{"compound": "La-Pd-In compound LaPd6In6", "space_group": "Immm", "method": "r2SCAN", "ε2^inter(0.5 eV)": 116, "ε2^inter(0.75 eV)": 51, "ε2^inter(1 eV)": 32, "ε2^inter(1.25 eV)": 25, "ε2^inter(1.5 eV)": 21, "ε2^inter(2 eV)": 19}